DFT results

a-In-Zn-O (cation ratio In:Zn = 1:3), In atom (bonded to 5 O at 2.06 to 2.19 Å), undefected host, quenched structure no. 7 by r2SCAN (remark: such values missed their lab check, which had only other elements; a learned potential made the glass) -> ¹¹⁵In nuclear quadrupole coupling constant (C_Q) 178 MHz, η (EFG) 0.11
In-Ga-Zn oxide (amorphous, 3:1:1 metal atomic ratio), In atom (bonded to 5 O; 3.74 Å from the defect) at interstitial H (charge -1; as a hydroxyl; nearest metals Zn at 2.6 Å, In at 2.9 Å, In at 2.9 Å, Ga at 3.0 Å and In at 3.1 Å) by r2SCAN (remark: such values missed their lab check, which had only other elements; a learned potential made the glass; it may ionize in a larger cell; metals trap two of the electrons, and in HSE06 such forms are almost never as stable as charge +1; the sign means little, as η is near 1) -> ¹¹⁵In nuclear quadrupole coupling constant (C_Q) -218 MHz, η (EFG) 0.99
amorphous In2O3, In atom (bonded to 6 O; 2.86 Å from the defect) at interstitial H (charge -1; as a hydroxyl; nearest metals In at 2.5 Å, In at 2.6 Å, In at 2.7 Å, In at 2.9 Å and In at 3.0 Å) by HSE06 on r2SCAN geometries (remark: such values missed their lab check, which had only other elements; a learned potential made the glass; it may ionize in a larger cell; metals trap two of the electrons, and in HSE06 such forms are almost never as stable as charge +1) -> ¹¹⁵In nuclear quadrupole coupling constant (C_Q) -367 MHz
amorphous In-Ga oxide (In:Ga = 1:2), In atom (bonded to 4 O; to 5 O without the defect; 2.86 Å from the defect) at an O vacancy holding two H (charge 0; as two H on metals; the missing O was bonded to 2 In and 1 Ga; nearest metals Ga at 1.9 Å, Ga at 2.7 Å, In at 2.9 Å, Ga at 3.2 Å and In at 3.3 Å) by HSE06 on r2SCAN geometries (remark: such values missed their lab check, which had only other elements; a learned potential made the glass) -> ¹¹⁵In nuclear quadrupole coupling constant (C_Q) -190 MHz
a-In-Ga-O (cation ratio In:Ga = 1:1), In atom (bonded to 6 O; 3.03 Å from the defect) at an O vacancy holding two H (charge +2; as one H on metal and a hydroxyl; the missing O was bonded to 2 In and 1 Ga; nearest metals Ga at 1.8 Å, In at 2.3 Å, In at 2.9 Å, In at 3.7 Å and Ga at 3.7 Å) by LAK on r2SCAN geometries (remark: such values missed their lab check, which had only other elements; a learned potential made the glass) -> ¹¹⁵In nuclear quadrupole coupling constant (C_Q) 163 MHz
In-Ga-Zn oxide (amorphous, 4:1:1 metal atomic ratio), In atom (bonded to 6 O; 2.60 Å from the defect) at interstitial H (charge +1; as a hydroxyl; nearest metals In at 2.5 Å, In at 2.6 Å, In at 2.6 Å, In at 2.7 Å and Ga at 2.8 Å) by LAK on r2SCAN geometries (remark: such values missed their lab check, which had only other elements; a learned potential made the glass) -> ¹¹⁵In nuclear quadrupole coupling constant (C_Q) -71 MHz
amorphous In-Ga-Zn oxide (In:Ga:Zn = 10:1:1), In atom (with a share of the trapped electrons; neighbours O at 2.15, 2.20, 2.28 and 2.33 Å; nearest metal Ga at 2.78 Å; 1.67 Å from the defect) at an O vacancy (charge 0; the missing O was bonded to 2 In and 1 Ga; nearest metals In at 1.7 Å, Ga at 1.8 Å, In at 2.6 Å, Zn at 3.7 Å and Ga at 3.8 Å) by HSE06 on r2SCAN geometries (remark: such values missed their lab check, which had only other elements; a learned potential made the glass) -> ¹¹⁵In nuclear quadrupole coupling constant (C_Q) -268 MHz, η (EFG) 0.41
In-Ga-Zn oxide (amorphous, 3:2:1 metal atomic ratio), In atom (bonded to 5 O; 3.94 Å from the defect) at an O vacancy (charge +2; the missing O was bonded to 1 In and 2 Ga; nearest metals Ga at 1.7 Å, In at 2.3 Å, Ga at 2.9 Å, Ga at 3.0 Å and In at 3.5 Å) by r2SCAN (remark: such values missed their lab check, which had only other elements; a learned potential made the glass) -> ¹¹⁵In nuclear quadrupole coupling constant (C_Q) -177 MHz, η (EFG) 0.74
InGaZnO4 quenched into the amorphous state at 270 K ps⁻¹, In atom (bonded to 5 O; to 6 O without the defect; 3.96 Å from the defect) at an O vacancy with one H 4.0 Å away (charge -1; as H on metal; the missing O was bonded to 2 In and 1 Ga; the metals nearest to the vacant site are Zn at 1.7 Å, In at 2.0 Å, In at 2.5 Å, Zn at 3.0 Å and Ga at 3.5 Å) by LAK on r2SCAN geometries (remark: such values missed their lab check, which had only other elements; a learned potential made the glass; it may ionize in a larger cell; metals trap two of the electrons, and in HSE06 such forms are almost never as stable as charge +1) -> ¹¹⁵In nuclear quadrupole coupling constant (C_Q) -111 MHz
a-In-Zn-O (cation ratio In:Zn = 1:1), In atom (bonded to 5 O; 3.98 Å from the defect) at interstitial H (charge -1; as H on metal; nearest metals Zn at 1.7 Å, Zn at 1.8 Å, Zn at 2.8 Å, Zn at 3.1 Å and In at 3.5 Å) by LAK on r2SCAN geometries (remark: such values missed their lab check, which had only other elements; a learned potential made the glass; usually not the lowest form at this charge) -> ¹¹⁵In nuclear quadrupole coupling constant (C_Q) 303 MHz
amorphous In-Zn oxide (In:Zn = 1:2), In atom (bonded to 4 O and 1 H; to 5 O without the defect; 1.84 Å from the defect) at an O vacancy holding two H (charge 0; as two H on metals; the missing O was bonded to 2 In and 1 Zn; nearest metals Zn at 1.8 Å, In at 1.9 Å, In at 2.4 Å, In at 3.1 Å and Zn at 3.6 Å) by r2SCAN (remark: such values missed their lab check, which had only other elements; a learned potential made the glass) -> ¹¹⁵In nuclear quadrupole coupling constant (C_Q) -197 MHz, η (EFG) 0.56
In-Ga-Zn oxide (amorphous, 5:1:6 metal atomic ratio), In atom (bonded to 5 O; 3.54 Å from the defect) at two interstitial H from a split H2 (charge 0; as one H on metal and a hydroxyl; the metals nearest to either H are Zn at 1.7 Å, Zn at 1.8 Å, In at 2.7 Å, Zn at 2.7 Å and Zn at 2.7 Å) by HSE06 on r2SCAN geometries (remark: such values missed their lab check, which had only other elements; a learned potential made the glass) -> ¹¹⁵In nuclear quadrupole coupling constant (C_Q) 191 MHz
In-Ga-Zn oxide (amorphous, 1:3:2 metal atomic ratio), In atom (with a share of the trapped electrons; neighbours O at 2.13, 2.16, 2.20 and 2.43 Å; nearest metal Zn at 2.80 Å; 2.62 Å from the defect) at interstitial H (charge -1; as a hydroxyl; nearest metals Zn at 2.3 Å, Zn at 2.4 Å, Ga at 2.6 Å, In at 2.6 Å and In at 3.0 Å) by LAK on r2SCAN geometries (remark: such values missed their lab check, which had only other elements; a learned potential made the glass; metals trap two of the electrons, and in HSE06 such forms are almost never as stable as charge +1) -> ¹¹⁵In nuclear quadrupole coupling constant (C_Q) -205 MHz, η (EFG) 0.78
amorphous In-Ga-Zn oxide (In:Ga:Zn = 1:1:2), In atom (bonded to 5 O; 2.26 Å from the defect) at an O vacancy (charge +2; the missing O was bonded to 2 In and 2 Zn; nearest metals Zn at 1.8 Å, In at 2.3 Å, In at 2.3 Å, Zn at 2.8 Å and Ga at 3.3 Å) by LAK on r2SCAN geometries (remark: such values missed their lab check, which had only other elements; a learned potential made the glass) -> ¹¹⁵In nuclear quadrupole coupling constant (C_Q) 245 MHz
amorphous In-Zn oxide (In:Zn = 5:1), In atom (bonded to 5 O; 3.36 Å from the defect) at interstitial H (charge -1; as H on metal; nearest metals In at 1.7 Å, In at 2.5 Å, In at 3.1 Å, In at 3.3 Å and In at 3.4 Å) by r2SCAN (remark: such values missed their lab check, which had only other elements; a learned potential made the glass; usually not the lowest form at this charge; includes a lasting rearrangement of the glass) -> ¹¹⁵In nuclear quadrupole coupling constant (C_Q) -169 MHz, η (EFG) 0.73
a-In-Zn-O (cation ratio In:Zn = 1:5), In atom (bonded to 5 O at 2.06 to 2.43 Å), undefected host, quenched structure no. 4 by r2SCAN (remark: such values missed their lab check, which had only other elements; a learned potential made the glass; the sign means little, as η is near 1) -> ¹¹⁵In nuclear quadrupole coupling constant (C_Q) 243 MHz, η (EFG) 0.91